Crystal	Method	Remark	Activation barrier from the separately adsorbed reactants [eV]
the reaction Ru(EtCp)2* + O* → Ru(cyclo[C(CHCH3)CHCHCHCH])(EtCp)* + OH* on Ru(10-11)	optB88-vdW//rev-vdW-DF2	the same calculation in rev-vdW-DF2 missed its lab check; a lower path, on which other bonds change too, may exist; the barrier may be too low, as DFT didn't follow the whole path	1.57
elementary step MoO(OH)Cl2* + H* → MoOCl2* + H2O* on Mo(111)	RPBE//rev-vdW-DF2	the saddle is only one stage's, and another may be higher; DFT didn't follow the whole path	1.67